{"formula": "ordered Mg0.125Cd0.5Zn0.375S", "sg": "No. 8", "case": "substitutional copper impurity at the cadmium site (site 3 of 4), Cu doping level: 25%", "xc": "r2SCAN+D3(BJ)-ATM", "calculated gap between the highest occupied and lowest unoccupied levels [eV]": 0.000}
{"formula": "Fe3Pt", "sg": "I4/mmm", "case": "(100) surface, 7.3 Å film", "xc": "DFT-HSE06", "calculated bandgap [eV]": 0.0}
{"formula": "Sn3Ge5SeTe7", "sg": "P1", "case": "S substituting for Te (site 2 of 7), 1 in 14", "xc": "DFT-PBEsol", "lattice parameter a [Å]": 4.213, "unit-cell edge length b [Å]": 7.508, "unit-cell edge length c [Å]": 13.97, "mean distance between the dopant and its 6 nearest neighbours [Å]": 2.945, "per-atom volume change ΔV/V0 [%]": -0.964}
{"formula": "ScAgZn2", "sg": "Fm-3m", "case": "Lu substituting for Sc, 1 in 8", "xc": "r2SCAN+SOC", "substitutional energy [eV]": 0.1}
{"formula": "CsCl-type LuCd", "sg": "Pm-3m", "case": "(110) surface, 15.3 Å film", "xc": "rMS-RPBEl", "electronic DOS in a window of about ±0.2 eV centered on the Fermi energy [states/eV per atom]": 0.913}
{"formula": "CoNiW2P4", "sg": "P-3m1", "case": "neutral W vacancy, 32-atom cell", "xc": "DFT-r2SCAN", "electronic DOS in a window of about ±0.4 eV centered on the Fermi energy [states/eV per atom]": 0.326}
{"formula": "HfNbTi3C5", "sg": "I4mm", "xc": "HSE12s", "calculated bandgap [eV]": 0.0}
{"formula": "PtCs2Cl2Br2", "sg": "No. 25", "case": "neutral chlorine-site vacancy, pure-element reservoirs, 28-atom supercell", "xc": "DFT-HSE06", "defect formation enthalpy ΔHf [eV]": 2.8}
{"formula": "SnSrRb2Te4(001)", "sg": "No. 121", "case": "11.9 Å thick layer", "xc": "DFT-HSE06", "calculated Eg^dir [eV]": 1.748}
{"formula": "CdHgZnS3", "sg": "P21", "case": "(100) surface, 18.1 Å film", "xc": "DFT-HSE06", "calculated bandgap [eV]": 2.2}
{"formula": "Sc2H2ClBr3", "sg": "P3m1", "case": "neutral H vacancy (site 2 of 2), 32-atom cell", "xc": "rVV10", "net spin magnetic moment per cell [Bohr magnetons]": 1, "largest on-site spin moment [Bohr magnetons]": 0.153}
{"formula": "ordered Mg0.5Zn1.5LaAl2", "sg": "No. 21", "case": "substitutional tin impurity at the aluminum site (site 1 of 3), site fraction 1/12", "xc": "DFT-r2SCAN", "electronic DOS in a window of about ±0.4 eV centered on the Fermi energy [states/eV per atom]": 0.309}